First-principles data

formula  symmetry  functional  occupied Te 5s band center relative to the valence band maximum [eV]  Te 5p PDOS per atom integrated over occupied states  occupied Te 5p band center relative to the valence band maximum [eV]  S 3p PDOS per atom integrated over occupied states  occupied S 3p band center relative to the valence band maximum [eV]
BaCuS2ScTe  Cmcm  r2SCAN+rVV10  -11.49  4.9  -3.07  5.1  -3.55